Simulation summary

Task: estimate the DFT (PBEsol) result for GeC₅ (P3m1, trigonal) (+1.2% (0001) biaxial strain).
Answer: lowest zone-centre optic mode frequency (negative when imaginary) 224.1 cm-1, mean electronic dielectric constant ε∞ 7.371, mean long-wavelength refractive index 2.715 and ne − no -0.009

Task: estimate the DFT (PBEsol) result for BBiO₄ (I4̄, tetragonal).
Answer: lowest zone-centre optic mode frequency (negative when imaginary) 160.4 cm-1, mean electronic dielectric constant ε∞ 5.667 and mean long-wavelength refractive index 2.381

Task: estimate the DFT (PBEsol) result for ordered Ge₀.₂₅Si₀.₇₅ (Pmn2₁, orthorhombic) (+1.5% (001) biaxial strain).
Answer: lowest zone-centre optic mode frequency (negative when imaginary) 97.22 cm-1

Task: estimate the CHGNet 0.3.0 (machine-learned potential) result for HgZnSSe (R3m) (+3% biaxial strain in the (0001) plane, other dimensions held).
Answer: lowest zone-centre optic mode frequency (negative when imaginary) 22.05 cm-1

Q: What does DFT (PBE) give for NbV (Cmmm) (+2.4% biaxial strain in the (010) plane)?
A: The lowest zone-centre optic mode frequency (negative when imaginary) is 153.9 cm-1.

Q: What does SevenNet-l3i5 (machine-learned potential) give for ZnK₄P₂ (R3̄m, rhombohedral)?
A: The lowest zone-centre optic mode frequency (negative when imaginary) is 53.45 cm-1.

Task: estimate the DFT (PBE) result for ordered InGa₀.₅Al₀.₅O₃ (R3, rhombohedral).
Answer: lowest zone-centre optic mode frequency (negative when imaginary) 133.6 cm-1

Task: estimate the PET-OMat-S (machine-learned potential) result for ordered W₀.₅Mo₀.₅Co₃ (P6̄m2, hexagonal).
Answer: lowest zone-centre optic mode frequency (negative when imaginary) 119.3 cm-1

Task: estimate the MACE-MPA-0 (machine-learned potential) result for Ni₂Fe₃ (Fmmm, orthorhombic).
Answer: lowest zone-centre optic mode frequency (negative when imaginary) 94.99 cm-1

Task: estimate the PET-MAD-S 1.6 (machine-learned potential) result for rock-salt PbSe (Fm-3m) (-1.6% uniaxial strain along [110]).
Answer: lowest zone-centre optic mode frequency (negative when imaginary) 42.53 cm-1

Q: What does r2SCAN meta-GGA give for Ga4N (Pm-3m)?
A: The lowest zone-centre optic mode frequency (negative when imaginary) is -140.8 cm-1.

Task: estimate the rev-vdW-DF2 result for BN (P6̄m2, hexagonal) ((0001) in-plane biaxial strain of +3%, no out-of-plane cell relaxation).
Answer: lowest zone-centre optic mode frequency (negative when imaginary) 58.91 cm-1

Task: estimate the r2SCAN meta-GGA result for GaAuSeTe (P4/mmm, tetragonal).
Answer: lowest zone-centre optic mode frequency (negative when imaginary) -75.04 cm-1

Q: What does r2SCAN meta-GGA give for MgHf (R-3m)?
A: The lowest zone-centre optic mode frequency (negative when imaginary) is 112.4 cm-1.

Q: What does DFT (PBE) give for ordered Cd₀.₅Zn₀.₅Se₀.₅Te₀.₅ (R3m, rhombohedral) (-2.4% (101̄0) biaxial strain)?
A: The lowest zone-centre optic mode frequency (negative when imaginary) is 35.55 cm-1.

Task: estimate the DFT (PBEsol) result for ordered W₀.₅Mo₀.₅O₃ (P4cc, tetragonal) (-1.5% (100) biaxial strain).
Answer: lowest zone-centre optic mode frequency (negative when imaginary) -193.1 cm-1

Q: What does DFT (PBE) give for Sc₂GaN₃ (P3m1, trigonal)?
A: The lowest zone-centre optic mode frequency (negative when imaginary) is 73.84 cm-1 and the mean electronic dielectric constant ε∞ is 6.690.

Task: estimate the SevenNet-l3i5 (machine-learned potential) result for ordered K₀.₅Na₀.₅TaSe₃ (P4/mmm, tetragonal).
Answer: lowest zone-centre optic mode frequency (negative when imaginary) -91.28 cm-1

Task: estimate the MACE-MPA-0 (machine-learned potential) result for ordered Ba₀.₅Ca₀.₅RuO₃ (Imm2, orthorhombic).
Answer: lowest zone-centre optic mode frequency (negative when imaginary) -82.02 cm-1

Q: What does DFT (PBE) give for GaAlAsSb (R3m) (+2% biaxial strain in the (0001) plane)?
A: The lowest zone-centre optic mode frequency (negative when imaginary) is 56.47 cm-1.

Q: What does DFT (PBEsol) give for tetragonal perovskite TiPbO₃ (+2% (001) biaxial strain) (remark: doubtful)?
A: The lowest zone-centre optic mode frequency (negative when imaginary) is 27.07 cm-1.

Q: What does EAM (force field) give for W4Mo (R-3m)?
A: The lowest zone-centre optic mode frequency (negative when imaginary) is 144.5 cm-1.

Q: What does DFT-LDA give for KScF4 (I-4m2) (remark: doubtful)?
A: The lowest zone-centre optic mode frequency (negative when imaginary) is -162.8 cm-1.

Q: What does RPBE give for anatase (TiO₂) (-3% (110) biaxial strain)?
A: The lowest zone-centre optic mode frequency (negative when imaginary) is 57.87 cm-1.